We ran SevenNet-0 (machine-learned potential) on yttrium selenide fluoride (YSeF) (space group P4/nmm, tetragonal) (remark: without LO-TO splitting) and found that its highest-frequency Γ mode without LO–TO splitting is 294 cm⁻¹.